CdCuZn2 (space group P4/mmm, no. 123) / SCAN / density of states N(E) averaged over approximately E_F ± 0.2 eV 0.180 states/eV per atom
Y2La2O (space group P4/mmm, no. 123) / BEEF-vdW / density of states N(E) averaged over approximately E_F ± 0.2 eV 1.373 states/eV per atom
PtAl4Sn (space group P4/mmm, no. 123) / HSE12s / density of states N(E) averaged over approximately E_F ± 0.2 eV 0.214 states/eV per atom
BaRh2O6 (space group P-31m, no. 162), cell parameters taken from CaRh2O6 / DFT (PBEsol) / density of states N(E) averaged over approximately E_F ± 0.2 eV 0.581 states/eV per atom
InBiS (space group P21/m) / DFT (PBEsol) / density of states N(E) averaged over approximately E_F ± 0.2 eV 0.163 states/eV per atom
YW2B6 (space group P6/mmm) / optB86b-vdW / density of states N(E) averaged over approximately E_F ± 0.2 eV 0.435 states/eV per atom
Ga2BN2Sb (space group Cm, no. 8) / HSE06 hybrid DFT / density of states N(E) averaged over approximately E_F ± 0.2 eV 0.156 states/eV per atom
MoFeCoPb (space group F-43m) / r2SCAN meta-GGA / density of states N(E) averaged over approximately E_F ± 0.2 eV 0.898 states/eV per atom / avg. Fermi velocity v_F 2.049 10⁵ m/s / spin polarisation in the vicinity of the Fermi level 62.00 % / largest single-site spin moment (m_max) 1.758 μB
Pd4PtAg4 (space group I4/mmm, no. 139), uniaxially strained by +2% along [001], zero transverse strain / r2SCAN meta-GGA / density of states N(E) averaged over approximately E_F ± 0.2 eV 0.481 states/eV per atom / strain energy E_s 3.583 meV atom⁻¹ / uniaxial normal stress (compression negative) 3.476 GPa
CaCu2C2 (space group Fddd, no. 70), cell parameters taken from CaRu2C2 / r2SCAN meta-GGA / density of states N(E) averaged over approximately E_F ± 0.2 eV 0.548 states/eV per atom
Ba2As (space group I4/mmm, no. 139) / MS-B86bl / density of states N(E) averaged over approximately E_F ± 0.2 eV 0.546 states/eV per atom
Li2CdSn (space group F-43m, no. 216) / HSE06 hybrid DFT / density of states N(E) averaged over approximately E_F ± 0.2 eV 0.051 states/eV per atom / G_VRH 25.89 GPa / Hill Young's modulus E_H 64.55 GPa / elastic stiffness constant C11 55.55 GPa / elastic stiffness constant C12 35.96 GPa / elastic stiffness constant C44 48.44 GPa
TiRuAl2 (space group P-6m2, no. 187) / HSE06 hybrid DFT / density of states N(E) averaged over approximately E_F ± 0.2 eV 0.357 states/eV per atom / avg. Fermi velocity v_F 5.024 10⁵ m/s
Sn5Ge4Si (space group Imm2), +2.25% shear strain between [001] and [100] / N12 / density of states N(E) averaged over approximately E_F ± 0.2 eV 0.092 states/eV per atom / strain energy E_s 1.630 meV atom⁻¹ / τ_shear 0.821 GPa
Zr2O (space group P-3m1, no. 164) / HSE06 hybrid DFT / density of states N(E) averaged over approximately E_F ± 0.2 eV 0.235 states/eV per atom / avg. Fermi velocity v_F 6.942 10⁵ m/s
ZrAgGa2 (space group P4/mmm, no. 123), under 6 GPa / HSE06 hybrid DFT / density of states N(E) averaged over approximately E_F ± 0.2 eV 0.265 states/eV per atom / avg. Fermi velocity v_F 8.045 10⁵ m/s